DFT results

pristine molybdenum (110) substrate, surface Mo atom (bonded to 10 Mo, and to C of the adsorbate; level with the adsorbate-free surface's top heavy atom; one of 3 alike) beside the adsorbed product of the step ZnEt* → Zn* + Et* (earlier: ZnEt2 dissociates at its bond to Et), at a coverage of 0.89/nm² | r²SCAN+rVV10 (remark: the product may have lower forms) | shortest Mo–Mo bond length: 2.65 Å | longest Mo–Mo bond length: 3.17 Å | length of the Mo-C bond to the adsorbed species: 2.47 Å
gas-phase dissociative electron attachment e⁻ + Si(tBu)F3 → SiF3⁻ + tBu | r²SCAN-D4//ωB97X-D3(BJ) (remark: not checked against measurements) | thermodynamic threshold (T = 0 K): 1.37 eV
SiMe3(NEt2) adsorbed on α-cristobalite SiO2(101) with 4.9 single silanols per nm², 0.61 intact molecules per nm² | RPBE-D3//r²SCAN+rVV10 (remark: the same calculation in r2SCAN+rVV10 missed its lab check) | adsorption energy, defined as E(adsorbate/surface) − E(surface) − E(free adsorbate): -0.97 eV
gas-phase ion-pair formation e⁻ + HfCl3(OiPr) → HfCl3⁻ + OiPr⁺ (rearranged) + e⁻ | ωB97M-V//ωB97X-D3(BJ) (remark: not checked against measurements) | thermodynamic threshold (T = 0 K): 9.68 eV
isolated Ar⁰–K⁰ atom pair, lowest-energy state found, with respect to the isolated atoms | scalar-relativistic PBE0 (remark: not checked against measurements) | interaction potential at an internuclear distance of 1 Å: 95.50 eV | interaction potential at an internuclear distance of 1.1 Å: 67.00 eV | interaction potential at an internuclear distance of 1.2 Å: 49.19 eV | interaction potential at an internuclear distance of 1.3 Å: 36.99 eV | interaction potential at an internuclear distance of 1.4 Å: 27.23 eV | interaction potential at an internuclear distance of 1.5 Å: 19.99 eV
Al<sub>0.67</sub>Sc<sub>0.33</sub>N (wurtzite), Zn content 4.17% and Si content 4.17% of cation sites, 0 GPa, Al<sub>28</sub>Sc<sub>16</sub>Si<sub>2</sub>Zn<sub>2</sub>N<sub>48</sub> quasirandom supercell, single configuration | DFT (PBEsol) | c-axis longitudinal speed of sound under open-circuit conditions: 8.30 km/s
Te-doped 4H-SiC (P6₃mc, 1.0×10²¹ cm⁻³, 2.08% of C sites substituted), periodic array of neutral dopants, site beside 4 Si (hexagonal), at the undoped r2SCAN lattice, site symmetry m, no spin-orbit coupling | TASK on r²SCAN geometries (remark: not checked against measurements; another form is close in energy, and other methods may prefer it) | energy shift upon doping of the lowest component of the split valence band maximum: -0.411 eV | spectral weight w of the lowest-lying state split from the VB edge: 12 % | shift caused by doping in the second lowest of the levels split from the top of the valence band: 0.056 eV | spectral weight carried by the second-lowest component of the split valence band maximum: 45 % | shift on doping of the third-lowest level into which the valence band edge splits: 0.205 eV | spectral weight of the third-lowest level into which the valence band edge splits: 33 %
amorphous InGaZnO4 (cooled at 3 K/ps), O vacancy (charge +1; the missing O was bonded to 2 In, 1 Ga and 1 Zn; nearest metals Ga at 1.6 Å, Zn at 2.0 Å, In at 2.1 Å, In at 2.5 Å and Zn at 3.3 Å) | r2SCAN meta-GGA (remark: not checked against measurements; a learned potential made the glass; this form is never the stable one in HSE06) | standard deviation σ of the entire In, Ga and H hyperfine pattern in ESR: 45.0 mT | rms EPR linewidth ΔB<sub>rms</sub> (whole pattern, In, Ga and H hyperfine structure, top-contributing nucleus left out): 22.7 mT | unpaired-spin participation ratio relative to the cell size (about 170 atoms): 0.072
single Zn atom on unsupported 1H-phase MoSe<sub>2</sub> monolayer with one Mo atom removed | rev-vdW-DF2 on r²SCAN+rVV10 geometries (remark: the same calculation in r2SCAN+rVV10 missed its lab check) | maximum binding energy over all sites, relative to the free atom (positive = bound): 2.43 eV | ΔE<sub>TS</sub> for atom permeation, referenced to the gas-phase atom: -2.43 eV | energy of the lowest-energy site referenced to the adatom on the pristine sheet: -2.29 eV | ΔE<sub>TS</sub> for passing through the sheet (ref. adatom on pristine sheet): -2.28 eV
Cu<sub>2</sub>O(100) with 5.6 bridging OH/nm² (model of native copper oxide), MoCl5 adsorbed on a full inhibitor layer of aniline (bound by aniline + OH* → C6H6N* + H2O; 4.2 per nm²), 1.43 nm² of surface per supercell | rev-vdW-DF2//r²SCAN+rVV10 (remark: not checked against measurements; the adsorbed precursor is ionized, so this holds only at about one per cell) | energy of molecular adsorption, with negative values meaning bound: -0.75 eV
trigonally bonded (sp²) a-BN, reaction B-N + H2 → B-H + H-N of one molecule with one B-N bond, at a typical 1.46 Å bond making B–N–B angles of 119° and 129°, target B bonded to 3 N, leaving N to 3 B | r²SCAN+rVV10 (remark: this method missed its lab check on reaction energies; the glass is a bond-switching model; the attacked bond doesn't fully break) | product-state energy with the free molecule plus empty glass as the zero of energy (negative = more stable): 0.78 eV
isolated Te⁰–Os⁰ atom pair, lowest-energy state found, with respect to the isolated atoms | scalar-relativistic MP2 (remark: not checked against measurements; lacks spin-orbit coupling, which matters here) | interaction potential at an internuclear distance of 1.2 Å: 128.7 eV | interaction potential at an internuclear distance of 1.3 Å: 83.05 eV | interaction potential at an internuclear distance of 1.4 Å: 52.05 eV | interaction potential at an internuclear distance of 1.5 Å: 31.66 eV | interaction potential at an internuclear distance of 1.6 Å: 18.38 eV | interaction potential at an internuclear distance of 1.8 Å: 4.336 eV
Si DB backed by three Si atoms near the Si(001)/SiO<sub>2</sub> interface, interface model 3, 0.8 Å into the Si from interface 2, total charge 0, reaction: Si• + H2 → Si-H + H | LC-ωPBE (remark: one path at one site in one model; the end is hardly a minimum; the same calculation in HSE06 missed its lab check) | energy change from the isolated neutral dangling bond and gaseous H<sub>2</sub> to the final state: 1.24 eV
a shorted capacitor of tetragonal (P4mm) BaTiO3 (001) between Au(001) electrodes, 17 cation planes thick, ending in TiO2, fcc Au strained to fit the film, abrupt single-domain model | r²SCAN+rVV10 (remark: not checked against measurements) | mid-film strain along the film normal, referenced to bulk with identical in-plane lattice constants: -1.1 % | bulk-averaged out-of-plane polar cation–anion offset Δz<sub>bulk</sub>: 0.14 Å
vacuum-separated HfO<sub>2</sub> (111) slab containing 3 cation planes and constructed from the non-centrosymmetric orthorhombic structure (space group Pca2_1), polar along c, both faces bare | r²SCAN+rVV10 (remark: not checked against measurements; includes the effect of the field from its faces' net charge) | half the slab's total excess 2D stress along the 7.11 Å lattice vector (tensile positive): 3.62 N/m | surface excess stress per side of the slab, at right angles to the 7.11 Å cell axis (negative if compressive): 3.11 N/m | absolute excess shear stress per surface along the 7.11 Å lattice vector: 0.22 N/m
gaseous Nb(NEt2)3, name: tris(diethylamido)niobium | binary-encounter-Bethe (BEB) theory on Hartree-Fock orbitals with an ωB97M-V threshold (remark: not checked against measurements; Hartree-Fock's electronic state may differ from DFT's) | electron-impact ionisation rate coefficient for Maxwellian electrons at kT = 2 eV: 2.2e-15 m³/s | electron-impact ionisation rate coefficient for Maxwellian electrons at kT = 3 eV: 1.2e-14 m³/s | electron-impact ionisation rate coefficient for Maxwellian electrons at kT = 5 eV: 6.3e-14 m³/s | electron-impact ionisation rate coefficient for Maxwellian electrons at kT = 10 eV: 3.1e-13 m³/s
the gas-phase dissociative ionization e⁻ + Ti(OMe)4 → Ti(OMe)3⁺ + OCH3 + 2 e⁻ | PBE0-D3(BJ)//ωB97X-D3(BJ) (remark: not checked against measurements) | thermodynamic threshold (T = 0 K): 10.44 eV
TaN [P-6m2, No. 187], F at a vacancy trap on the Ta sublattice, F coordinated by 2 Ta and 4 N | r2SCAN meta-GGA | closest F-Ta contact: 1.98 Å | closest F-N contact: 2.29 Å | d(F–V_Ta) with the vacancy at the nearest ideal Ta site: 1.27 Å
single interstitial Cu atom in a-SrTiO<sub>3</sub>, q = +1, cell-to-cell mean | PBEsol on r²SCAN geometries (remark: not checked against measurements; a learned potential made the glass) | migration barrier over 10 Å from the lowest-energy site: 1.38 eV
interstitial C at the (110) twin boundary in MnP-type NiSi, most stable interstitial site, one solute atom per 0.68 nm² | r2SCAN meta-GGA (remark: not checked against measurements) | segregation energy from the NiSi lattice interior, interstitial reference site (negative = stable segregation): -0.75 eV
gaseous Ir(CH2CHCH2)(SiH3)2(CO)3 | ωB97X-D3(BJ) | dipole moment μ: 2.42 D
[ZnBr(H<sub>2</sub>O)<sub>5</sub>]⁺(aq), octahedral, S = 0 | B3LYP-D4/C-PCM with no outer waters | d(O–H) of the most positively charged hydrogen: 0.971 Å | zero-point vibrational energy: 321.1 kJ mol⁻¹ | CN_Zn: 6
amorphous Ga-Zn-O with Ga:Zn = 1:5, O atom (neighbours Zn at 1.95 Å (which has 4 O), Zn at 1.97 Å (4 O), Zn at 1.99 Å (3 O), Zn at 2.04 Å (4 O); 3.16 Å from the defect) at an O vacancy (charge +1; the missing O was bonded to 1 Ga and 2 Zn; nearest metals Zn at 1.7 Å, Zn at 1.8 Å, Ga at 2.5 Å, Zn at 2.7 Å and Zn at 2.8 Å) | LAK on r²SCAN geometries (remark: not checked against measurements; a learned potential made the glass; this form is never the stable one in HSE06) | ¹⁷O Fermi contact term: -34.4 MHz | ¹⁷O hyperfine tensor eigenvalue closest to zero: -25.1 MHz | principal ¹⁷O HFCC (middle in magnitude): -25.2 MHz | ¹⁷O hyperfine coupling A<sub>zz</sub> (largest-magnitude principal value): -52.8 MHz
Al(C<sub>2</sub>H<sub>5</sub>)F/RuAl(100) (Al-terminated) | rev-vdW-DF2 | closest Al(ads)–Ru(surf) contact: 2.44 Å | shortest Al-Al bond length at the adsorbate/surface interface: 2.68 Å | closest F(ads)–Al(surf) contact: 1.90 Å | d_Al–C of the adsorbed species: 1.97 Å | d_C–H of the adsorbed species: 1.10 Å | C–C bond distance in the adsorbate: 1.53 Å
the gas-phase silylation IrCl3 + SiH4 → Ir(SiH3)Cl2 + HCl | transition-state theory with Eckart tunneling on ωB97M-V//ωB97X-D3(BJ) (remark: not checked against measurements; in ωB97M-V at 300 °C it's limited by collisions, so only an upper bound; overstated, as the saddle lies below the reactants; strong spin-orbit coupling is left out) | log10(k<sub>∞</sub>/k<sub>coll</sub>) at 100 °C: 0.0 | log10(k<sub>∞</sub>/k<sub>coll</sub>) at 200 °C: 0.0 | log10(k<sub>∞</sub>/k<sub>coll</sub>) at 300 °C: -0.2 | log10(k<sub>∞</sub>/k<sub>coll</sub>) at 400 °C: -0.5
single interstitial Sb atom in a-Si<sub>3</sub>N<sub>4</sub>, q = 0, cell-to-cell mean | r2SCAN meta-GGA (remark: not checked against measurements; a learned potential made the glass; a saddle is unconfirmed; the guest binds to a flaw of the glass in some cells; a lower path may be missing) | migration barrier over 10 Å from the lowest-energy site: 5.55 eV
Cu, diffusion of the Mg<sub>Cu</sub>-V<sub>Cu</sub> complex, path: the lowest for long-range travel | DFT (PBEsol) (remark: this method missed its lab check) | lowest principal value of the migration dipole tensor, P<sub>saddle</sub> − ⟨P<sub>ground</sub>⟩ with the ground state averaged over its orientations (positive when it dilates the lattice): -1.6 eV | intermediate principal value of the saddle-point elastic dipole tensor relative to the orientation-averaged ground state (positive = expansive): 0.3 eV | max. principal value of the migration dipole tensor, transition state minus orientational average of the ground state (> 0 for expansion): 6.0 eV
SiO2 on the polar faces of 4H-SiC (model 3), C atom (bonded to 4 Si at 1.88 Å; 6.4 Å into the 4H-SiC from the interface at the Si face (0001) of 4H-SiC) in a stack | HSE06 ΔSCF (remark: atoms' shifts narrowly missed their lab check; one small model of the interface) | C 1s XPS peak shift toward higher binding energy from the average position inside the 4H-SiC: -0.02 eV
amorphous InGaZnO_x (In/Ga/Zn molar ratio 2/1/1), O atom (bonded to 3 In at 2.00 to 2.11 Å), non-defective cell, melt-quench realization 5 | HSE06 on r²SCAN geometries (remark: such values missed their lab check; a learned potential made the glass) | ¹⁷O NMR quadrupolar coupling parameter C_Q: 5.05 MHz
gaseous SiFBr2, name: dibromofluorosilyl radical | B2GP-PLYP-D3(BJ)//ωB97X-D3(BJ) | adiabatic ionisation energy: 7.89 eV
clean Si(001)-(2×1) with a top layer of Ge, reaction As2(g) → As2* (adsorption of a growth species), slab model with a 2.36 nm² lateral cell | RPBE//r²SCAN+rVV10 (remark: not checked against measurements) | ΔE<sub>ads</sub> (negative when energetically favorable): -1.82 eV
gas-phase dissociation Si(O)MeCl → SiMeCl + O | PBE0-D3(BJ)//ωB97X-D3(BJ) (remark: not checked against measurements) | bond dissociation energy at 0 K: 6.02 eV